Crystal; Symmetry; Case; Method; Result
rhombohedral Si3C; R3m, rhombohedral; ε_[1-100] = -3%, uniaxial; GFN1-xTB (tight binding); volume 16 Å³ per atom
orthorhombic ScBa2TaO6; Amm2, orthorhombic; cell parameters taken from ScPb2TaO6; r²SCAN; electron effective mass 0.72 electron masses